According to DFT-HSE06, a (101)-oriented surface of AgAlSe2 [No. 84] (12.9 Å thick film) has a mean NN distance of 2.400 angstrom, a z_max − z_min of the slab's atomic positions of 12.03 angstrom and a shortest nearest-neighbor distance of 2.276 angstrom.
According to DFT-r2SCAN, a (10-10)-oriented surface of Mg4Rh2Ag3 [No. 164] (7.7 Å thick film) has a mean NN distance of 2.640 angstrom, a z_max − z_min of the slab's atomic positions of 6.686 angstrom and a shortest nearest-neighbor distance of 2.544 angstrom.
At the DFT-PBEsol level, a (11-20)-oriented surface of Ru3Co2Ni [No. 156] (3.9 Å thick film) shows a mean NN distance of 2.361 angstrom, a z_max − z_min of the slab's atomic positions of 2.480 angstrom and a shortest nearest-neighbor distance of 2.236 angstrom.
At the r2SCAN+D3(BJ) level, a freestanding sheet of ScBr3 [No. 148] (layer count 4) shows a mean NN distance of 2.646 angstrom, a geometric thickness (center to center of the outermost atoms) of 21.80 angstrom and a mean spacing of neighbouring layers of 6.252 angstrom.